First-principles data

wurtzite GaAs, (10-10) slab, d_slab = 10.4 Å
functional: HSE06@PBE
E_vac − E_VBM: 5.25 eV
expt.: GaAs (F-43m): ionisation energy = 5.5 eV (photoemission threshold)

In2Al3P4As (space group Imm2), (1 0 0) slab, d_slab = 8.0 Å
functional: DFT (PBEsol)
E_vac − E_VBM: 5.55 eV

Cs2Se (space group Pnma), (0 0 1) slab, d_slab = 21.4 Å
functional: HSE06@PBE
E_vac − E_VBM: 3.45 eV

antifluorite Na2Te, (1 1 0) slab, d_slab = 10.2 Å
functional: DFT (PBE)
E_vac − E_VBM: 4.67 eV